Calculated properties

Crystal, Space group, System, Theory, Computed VBM–CBM gap [eV]
Ga₂Au₂MgSr(101̄0) surface, "P3̄m1, No. 164", 7.7 Å slab, r2SCAN+SOC, 0.00
CuBiSF2, Cmcm, "(100) surface, 7.7 Å film", DFT-HSE06, 3.44
WNbSi₂C₄(112̄0) surface, "P3m1, No. 156", 4.7 Å slab, vdW-DF2, 0.00
AgLa₂Si(010) surface, "P2₁/m, No. 11", 6.6 Å slab, r2SCAN+rVV10, 0.00